Computed values

GeSb2Se2Te2 (#166), neutral Ge-on-Se antisite defect, 28 atoms per supercell, pure elements as reference by SevenNet-l3i5 (machine-learned potential) -> formation energy 0.4 eV